First-principles data

r²SCAN gives BeCd₃S₄ in P4̄3m (+1% isotropic strain within the (001) plane) a density of 4.420 g/cc, a mean nearest-neighbor separation of 2.304 Å, a minimum distance from Cd to its nearest neighbors of 2.541 Å, a maximum distance from Cd to its first-shell neighbors of 2.546 Å and a (001) out-of-plane strain of -1.324 %.